Simulation summary

Q: What does r2SCAN meta-GGA give for C3W4Zn3Zr2 (space group C2/c)?
A: The zirconium electric field gradient (Vzz) is 4.66 ×10²¹ V/m², the Zr-site field-gradient asymmetry parameter is 0.59, the magnitude of e²qQ/h at the Zr site is 19.8 MHz and the highest pure quadrupole resonance frequency of zirconium is 5.61 MHz.

Q: What does r2SCAN meta-GGA give for Ga4Mg (space group I4/mmm)?
A: The magnesium electric field gradient (Vzz) is 0.28 ×10²¹ V/m², the Mg-site field-gradient asymmetry parameter is 0.00, the magnitude of e²qQ/h at the Mg site is 1.35 MHz and the highest pure quadrupole resonance frequency of magnesium is 0.405 MHz.

Task: estimate the r2SCAN meta-GGA result for CuHf3Sb2Zr3 (space group P-62m).
Answer: antimony electric field gradient (Vzz) 2.55 ×10²¹ V/m², Sb-site field-gradient asymmetry parameter 0.00, magnitude of e²qQ/h at the Sb site 33.4 MHz and highest pure quadrupole resonance frequency of antimony 10.0 MHz

Q: What does r2SCAN+rVV10 give for BrCeCl3 (space group C2/m)?
A: The cerium electric field gradient (Vzz) is 10.3 ×10²¹ V/m², the Ce-site field-gradient asymmetry parameter is 0.22, the bromine electric field gradient (Vzz) is -11.5 ×10²¹ V/m², the Br-site field-gradient asymmetry parameter is 0.62, the magnitude of e²qQ/h at the Br site is 85.6 MHz and the highest pure quadrupole resonance frequency of bromine is 45.5 MHz.